Computed values

| formula | symmetry | system | functional | result |
|---|---|---|---|---|
| In₂AlGaSbAs₃ | Cm | - | DFT (PBEsol) | heat of formation -0.21 eV atom⁻¹ |
| TaNbCuAl3 | R3m | +1% uniaxial strain along [1-100] | r2SCAN meta-GGA | strain energy 1.421 meV per atom; σ_uniaxial (tensile > 0) 3.001 GPa |